Simulation summary

Task: estimate the HISS result for a Si dangling bond (backed by three N) with P in place of the Si near the interface of Si3N4 on the polar faces of GaN (N-face (000-1) GaN/a-Si3N4 interface 2, 1.0 Å into the Si3N4) (remark: one site in one model; a nearby site is lower; a lower state of another sort isn't counted; the same calculation in HSE06 missed its lab check).
Answer: Et − Ev (+2/0), GaN 1.74 eV